Pb7SnRu in P-6; DFT (r2SCAN) (remark: doubtful: the cell and its end members may not have kept one structure); energy of mixing ΔE_mix (reference states: RuSn8 and RuPb8, both in space group P-62m) 28.04 meV atom⁻¹